{"compound": "ThPd2H2", "space_group": "P6/mmm, no. 191", "method": "LDA", "DOS within ~0.2 eV of EF [states/eV per atom]": 0.450}